Within r²SCAN+rVV10, a free-standing (-101) film of 8 cation layers cut from monoclinic (P21/c) ZrO2 (with 3 × (O replaced by NH) on each face per 35 Å² cell) (remark: not checked against measurements) is found to have a tensile (+) or compressive (−) surface stress along the cell's 5.23 Å axis of 1.34 N/m, a surface stress component perpendicular to the 5.23 Å axis (positive in tension) of 0.02 N/m and an absolute value of the shear surface stress τ$_{xy}$ with x parallel to the 5.23 Å lattice vector of 0.00 N/m.